Calculated properties

When Cu Σ11(113) with C_i at GB site 1, C_Cu at the loose site and a vacancy V_Cu at the tight site (cell ×3) is calculated with LDA (SIESTA, on a learned potential's structure, basis: double-ζ polarised), the area-specific resistance is 0.7627 fΩ m².
We ran PET-OMATPES (a learned potential) on a Σ5(210) grain boundary in Co with S in hole 1, in a 4-fold cell and found that its segregation energy per point defect is -1.98 eV, its grain boundary energy (GBE) is 0.923 J m⁻² and its GB excess volume is 0.442 Å.